{"compound": "N5 Ta3", "space_group": "Imm2", "system": "biaxially strained by -3% in the (001) plane", "method": "DFT-LDA", "conduction-band effective mass [m_0]": 1.00}
{"compound": "ordered Cd0.75Zn0.25I2", "system": "2D form", "method": "AM05", "remark": "doubtful", "conduction-band effective mass [m_0]": 0.40}
{"compound": "rock-salt AgCl", "space_group": "Fm-3m", "system": "+1.5% uniaxial strain along [110], other dimensions held", "method": "rSCAN", "conduction-band effective mass [m_0]": 0.28, "lab value": "unstrained AgCl (Fm-3m): electron mass 0.43 m_e (polaron mass, cyclotron resonance)"}
{"compound": "ordered Cd0.8Zn0.2Se", "space_group": "I-4m2", "system": "-0.8% uniaxial deformation along [001]", "method": "mBJ", "conduction-band effective mass [m_0]": 0.17}
{"compound": "Ge1 N4 O1 Se1 Si3", "space_group": "P1", "system": "+1.5% equibiaxial strain in (100), other strain components zero", "method": "revTPSS", "conduction-band effective mass [m_0]": 0.41}
{"compound": "Mg1 O3 Si1", "space_group": "Cm", "method": "PBE+D3", "conduction-band effective mass [m_0]": 0.39}
{"compound": "ordered SbSBr0.25I0.75", "space_group": "Pm", "system": "-0.5% uniaxial deformation along [001]", "method": "PBE+D3", "conduction-band effective mass [m_0]": 0.34}
{"compound": "ordered Sc0.5In0.5N", "space_group": "P-4m2", "method": "SCAN", "conduction-band effective mass [m_0]": 0.27}
{"compound": "TiO2-II", "space_group": "Pbcn", "system": "+2% uniaxial strain along [010], other dimensions held", "method": "vdW-DF-cx", "remark": "doubtful", "conduction-band effective mass [m_0]": 1.95, "lab value": "unstrained TiO2 (anatase, I41/amd): electron mass 1 m_e (single crystal)"}
{"compound": "O9 Pb3 Sn2 Zr1", "space_group": "Cm", "method": "r2SCAN meta-GGA", "remark": "doubtful", "conduction-band effective mass [m_0]": 0.39}
{"compound": "Cd1 Hg1 Mg1 Se3", "space_group": "P3m1", "method": "GGA-PBEsol", "remark": "doubtful: the gap is so narrow that the bands may be inverted", "conduction-band effective mass [m_0]": 0.03}
{"compound": "NaBiTi2O6", "space_group": "P4mm", "system": "+1.5% biaxial strain in the (001) plane, other dimensions held", "method": "PW91", "remark": "doubtful: it relaxed to a cell whose proportions differ from the given one's by over 8%", "conduction-band effective mass [m_0]": 0.95}